According to DFT (r2SCAN), the (011) surface plane of orthorhombic HoNi5Zn7 intermetallic (space group Imm2) (NSP calculation) has a surface energy of 1.56 J/m2.

According to DFT (PBEsol), the (0001) surface of In2Bi (space group P63/mmc) has a surface energy of 0.43 J/m2.

According to DFT (r2SCAN), the (001) surface plane of tetragonal zirconium copper phosphide (Zr4CuP) (space group P4/mcc) has a surface energy of 1.76 J/m2.

According to r2SCAN+rVV10, orthorhombic CdInSbTe (122) (space group Pmn21) has a surface energy of 0.46 J/m2.

According to DFT (r2SCAN), the (10-11) surface plane of trigonal Ba6Pt2Zn intermetallic (space group P-31m) has a surface energy of 0.41 J/m2.

According to DFT (r2SCAN), the (101) surface of DyPaO4 (space group P4/mmm) has a surface energy of 0.97 J/m2.

At the DFT (r2SCAN) level, monoclinic AsBe2Ge2P3 (11-1) (space group C2) shows a surface energy of 1.06 J/m2.

According to DFT (r2SCAN), orthorhombic ordered Mg0.5Zn0.5 (111) (space group Pmma) has a surface energy of 0.77 J/m2.